Q: What does r2SCAN shifted to the HSE06 gap give for Mg2Na3H7 (space group I4/mmm)?
A: The photon energy at which the direct absorption coefficient reaches 1 μm⁻¹ is 4.52 eV, the calculated offset of the absorption onset above the band gap is 0.31 eV, the photon energy at which the direct absorption coefficient reaches 10 μm⁻¹ is 5.69 eV, the direct optical absorption coefficient α at λ = 589 nm is 0.00 per μm and the limiting efficiency of a 0.5-micrometre-thick solar cell based on the direct absorption spectrum is 0.0 %.

Task: estimate the r2SCAN shifted to the HSE06 gap + SOC result for ZnPbBr4 (space group I41/amd).
Answer: photon energy at which the direct absorption coefficient reaches 1 μm⁻¹ 3.47 eV, calculated offset of the absorption onset above the band gap 0.01 eV, photon energy at which the direct absorption coefficient reaches 10 μm⁻¹ 3.58 eV, direct optical absorption coefficient α at λ = 589 nm 0.00 per μm and limiting efficiency of a 0.5-micrometre-thick solar cell based on the direct absorption spectrum 1.4 %

Q: What does r2SCAN shifted to the HSE06 gap give for Na4PbF6 (space group Cmcm)?
A: The photon energy at which the direct absorption coefficient reaches 1 μm⁻¹ is 6.43 eV, the calculated offset of the absorption onset above the band gap is 0.29 eV, the photon energy at which the direct absorption coefficient reaches 10 μm⁻¹ is 6.49 eV, the direct optical absorption coefficient α at λ = 589 nm is 0.00 per μm and the limiting efficiency of a 0.5-micrometre-thick solar cell based on the direct absorption spectrum is 0.0 %.

Q: What does r2SCAN+rVV10 shifted to the HSE06 gap give for Tl2AgTaS4 (space group P21/c)?
A: The photon energy at which the direct absorption coefficient reaches 1 μm⁻¹ is 2.82 eV, the calculated offset of the absorption onset above the band gap is 0.02 eV, the photon energy at which the direct absorption coefficient reaches 10 μm⁻¹ is 3.17 eV, the direct optical absorption coefficient α at λ = 589 nm is 0.00 per μm and the limiting efficiency of a 0.5-micrometre-thick solar cell based on the direct absorption spectrum is 6.6 %.

Task: estimate the r2SCAN+U+rVV10 shifted to the HSE06 gap result for Cs2TlMn2Cl7 (space group I4/mmm).
Answer: photon energy at which the direct absorption coefficient reaches 1 μm⁻¹ 5.52 eV, calculated offset of the absorption onset above the band gap 0.07 eV, photon energy at which the direct absorption coefficient reaches 10 μm⁻¹ 5.71 eV, direct optical absorption coefficient α at λ = 589 nm 0.00 per μm and limiting efficiency of a 0.5-micrometre-thick solar cell based on the direct absorption spectrum 0.0 %

Q: What does r2SCAN shifted to the HSE06 gap give for Ag2Hf3OF12 (space group R-3m)?
A: The photon energy at which the direct absorption coefficient reaches 1 μm⁻¹ is 6.33 eV, the calculated offset of the absorption onset above the band gap is 1.22 eV, the photon energy at which the direct absorption coefficient reaches 10 μm⁻¹ is 7.83 eV, the direct optical absorption coefficient α at λ = 589 nm is 0.00 per μm and the limiting efficiency of a 0.5-micrometre-thick solar cell based on the direct absorption spectrum is 0.0 %.

Q: What does r2SCAN shifted to the HSE06 gap give for Cs3AuF6 (space group P4/mnc)?
A: The photon energy at which the direct absorption coefficient reaches 1 μm⁻¹ is 4.81 eV, the calculated offset of the absorption onset above the band gap is 1.49 eV, the photon energy at which the direct absorption coefficient reaches 10 μm⁻¹ is 6.39 eV, the direct optical absorption coefficient α at λ = 589 nm is 0.00 per μm and the limiting efficiency of a 0.5-micrometre-thick solar cell based on the direct absorption spectrum is 0.2 %.

Task: estimate the r2SCAN shifted to the HSE06 gap result for Sr3CaNb2O9 (space group P21/c).
Answer: photon energy at which the direct absorption coefficient reaches 1 μm⁻¹ 4.88 eV, calculated offset of the absorption onset above the band gap 0.15 eV, photon energy at which the direct absorption coefficient reaches 10 μm⁻¹ 5.12 eV, direct optical absorption coefficient α at λ = 589 nm 0.00 per μm and limiting efficiency of a 0.5-micrometre-thick solar cell based on the direct absorption spectrum 0.0 %